{"formula": "Ag₄Mg₂CaSr", "sg": "Pmm2", "case": "+1.2% biaxial strain in the (010) plane", "xc": "PBEsol", "electronic density of states near the Fermi level (within about 0.2 eV) [states/eV per atom]": 0.454, "strain energy [meV per atom]": 1.329, "mean in-plane stress σ∥ (positive = tensile) [GPa]": 0.853}